r2SCAN+rVV10 gives pseudomorphic Ru on V(100) (remark: this method missed its lab check on wetting; the slab's magnetism may be an artefact) an energy per atom to add ML 1, referenced to strain-free bulk metal (negative if wetting) of -0.78 eV, an energy per atom to add ML 2, referenced to strain-free bulk metal of 1.05 eV, an energy per atom to add ML 3, referenced to strain-free bulk metal of 0.18 eV, a Δγ for the first monolayer, bulk-metal reference of -1.41 J m-2, a first-layer binding energy per atom with respect to isolated gas-phase atoms (positive if bound) of 7.45 eV and an energy per atom to bury the first monolayer beneath the top substrate layer of -0.21 eV. r2SCAN+rVV10 gives pseudomorphic Re on monolayer WSe2 (remark: this method missed its lab check on wetting; a form with a torn or sheared substrate is lower) an energy per atom to add ML 1, referenced to strain-free bulk metal (negative if wetting) of 4.95 eV, an energy per atom to add ML 2, referenced to strain-free bulk metal of -1.00 eV, a Δγ for the first monolayer, bulk-metal reference of 8.41 J m-2 and a first-layer binding energy per atom with respect to isolated gas-phase atoms (positive if bound) of 3.01 eV. RPBE predicts that pseudomorphic Co on Ta(110) (remark: the same calculation in r2SCAN+rVV10 missed its lab check on wetting) has an energy per atom to add ML 1, referenced to strain-free bulk metal (negative if wetting) of -0.05 eV, an energy per atom to add ML 2, referenced to strain-free bulk metal of 0.48 eV, an energy per atom to add ML 3, referenced to strain-free bulk metal of 0.41 eV, a Δγ for the first monolayer, bulk-metal reference of -0.11 J m-2, a first-layer binding energy per atom with respect to isolated gas-phase atoms (positive if bound) of 4.40 eV and an energy per atom to bury the first monolayer beneath the top substrate layer of 0.31 eV. RPBE gives a coherently strained Mo film on bare ZrN(100) (remark: the same calculation in r2SCAN+rVV10 missed its lab check on wetting) an energy per atom to add ML 1, referenced to strain-free bulk metal (negative if wetting) of 2.06 eV, an energy per atom to add ML 2, referenced to strain-free bulk metal of -0.92 eV, an energy per atom to add ML 3, referenced to strain-free bulk metal of 0.37 eV, a Δγ for the first monolayer, bulk-metal reference of 3.15 J m-2 and a first-layer binding energy per atom with respect to isolated gas-phase atoms (positive if bound) of 3.59 eV. RPBE predicts that an Au(111) substrate with a pseudomorphic Nb coating (remark: the same calculation in r2SCAN+rVV10 missed its lab check on wetting) has an energy per atom to add ML 1, referenced to strain-free bulk metal (negative if wetting) of 0.89 eV, an energy per atom to add ML 2, referenced to strain-free bulk metal of -0.14 eV, an energy per atom to add ML 3, referenced to strain-free bulk metal of 0.11 eV, a Δγ for the first monolayer, bulk-metal reference of 1.88 J m-2, a first-layer binding energy per atom with respect to isolated gas-phase atoms (positive if bound) of 5.49 eV and an energy per atom to bury the first monolayer beneath the top substrate layer of -0.97 eV. GGA-PBEsol predicts that pseudomorphic Cu on Ru(0001) (remark: the same calculation in r2SCAN+rVV10 missed its lab check on wetting) has an energy per atom to add ML 1, referenced to strain-free bulk metal (negative if wetting) of -0.22 eV, an energy per atom to add ML 2, referenced to strain-free bulk metal of 0.05 eV, an energy per atom to add ML 3, referenced to strain-free bulk metal of 0.07 eV, a Δγ for the first monolayer, bulk-metal reference of -0.56 J m-2, a first-layer binding energy per atom with respect to isolated gas-phase atoms (positive if bound) of 4.30 eV and an energy per atom to bury the first monolayer beneath the top substrate layer of 0.96 eV. RPBE gives an Mg(0001) substrate with a pseudomorphic Zn coating (remark: the same calculation in r2SCAN+rVV10 missed its lab check on wetting) an energy per atom to add ML 1, referenced to strain-free bulk metal (negative if wetting) of 0.16 eV, an energy per atom to add ML 2, referenced to strain-free bulk metal of 0.10 eV, an energy per atom to add ML 3, referenced to strain-free bulk metal of 0.10 eV, a Δγ for the first monolayer, bulk-metal reference of 0.28 J m-2, a first-layer binding energy per atom with respect to isolated gas-phase atoms (positive if bound) of 0.59 eV and an energy per atom to bury the first monolayer beneath the top substrate layer of -0.16 eV. GGA-PBEsol predicts that a pseudomorphic Ru overlayer on bare WC(0001)-W (remark: the same calculation in r2SCAN+rVV10 missed its lab check on wetting) has an energy per atom to add ML 1, referenced to strain-free bulk metal (negative if wetting) of -0.31 eV, an energy per atom to add ML 2, referenced to strain-free bulk metal of 0.65 eV, an energy per atom to add ML 3, referenced to strain-free bulk metal of 0.22 eV, a Δγ for the first monolayer, bulk-metal reference of -0.68 J m-2 and a first-layer binding energy per atom with respect to isolated gas-phase atoms (positive if bound) of 8.08 eV.